Calculated properties

crystal  space group  functional  remark  result
MoMnIrGe  F-43m  PBEsol+SOC  doubtful  mean density of states in a window of roughly ±0.2 eV centred on E_F 0.365 states/eV per atom; maximum spin magnetic moment on a single atom 2.694 μB; magnitude of the largest atomic orbital magnetic moment 0.055 μB
Hf6Sn2As  P-62m  r²SCAN  -  mean density of states in a window of roughly ±0.2 eV centred on E_F 0.368 states/eV per atom; arithmetic mean of the Voigt and Reuss shear moduli 62.31 GPa; Young's modulus (Voigt–Reuss–Hill average) 161.5 GPa; elastic tensor component C11 217.5 GPa; elastic tensor component C12 81.66 GPa; elastic tensor component C13 107.1 GPa